{"compound": "[Cr(CH3N5)2(OH)2(H2O)2]⁺(aq)", "system": "octahedral, quartet, ligand bound by 2 ring N, protonated at ring N ×2; ligand, in any protonation state: 5-aminotetrazolate", "method": "B3LYP-D4/C-PCM with 12 explicit outer waters", "mean Cr–N_ring bond distance [Å]": 2.103, "average Cr–OH bond length [Å]": 1.927, "average chromium–water bond length [Å]": 2.026, "number of H-bonds donated to outer-shell waters": 6, "no. of H-bonds accepted from outer H₂O": 4}